Calculated properties

formula & symmetry & system & experiment & functional & bulk modulus B$_0$ [GPa] \\
\hline
tetragonal ZnPdMg$_2$ & P4/mmm & - & - & revPBE & 59 \\
2H-InCuO$_2$ & - & - & - & LDA & 147 \\
trigonal Hg$_2$SSe & P3m1 & - & - & SevenNet-0 (machine-learned potential) & 44 \\
orthorhombic GaInAsSb & Pmm2 & - & - & PET-OMAD-S (machine-learned potential) & 50 \\
trigonal AlIn$_2$Sb$_3$ & P3m1 & - & - & PBEsol & 46 \\
cubic SnGe & F$\bar{4}$3m & - & - & LDA & 56 \\
rhombohedral InAlY$_2$N$_4$ & R3m & - & - & PBEsol & 183 \\
orthorhombic SnZr$_2$GeO$_8$ & Cmm2 & - & - & PBEsol & 207 \\
rhombohedral Ga$_2$In$_2$SbAs$_3$ & R3m & - & - & PET-OMat-S (machine-learned potential) & 47 \\
tetragonal AlRh$_2$Ir & P4/mmm & - & - & PET-OMat-S (machine-learned potential) & 228 \\
rhombohedral PbZn$_2$GeO$_6$ & R3 & - & - & SevenNet-l3i5 (machine-learned potential) & 160 \\
B3 AlSb & - & fixed GaSb cell & unstrained AlSb (zincblende, F-43m): bulk modulus 58.2 GPa & PBEsol & 58 \\